First-principles data

crystal & case & method & remark & minimum bond distance r$_{min}$(O–H) [Å] & distance from O to its farthest bonded H neighbor [Å] & internuclear distance of the oxygen-zinc bond [Å] & r(H···O) of the shortest donated H-bond [Å] \\
\hline
hydroxyl-terminated wurtzite ZnO(0001) with bridging OH at a surface density of 5.6 nm⁻² & surface O atom (bonded to 2 H and Zn; donating 2 H bonds to O; 0.7 Å above the adsorbate-free surface's top heavy atom) beside intact adsorbed Mo(CO)6, coverage 0.92 × 10¹⁴ cm⁻² & r2SCAN+rVV10 & the slab has an unscreened polarization field; a bond of the surface opens & 0.98 & 1.00 & 2.02 & 1.69 \\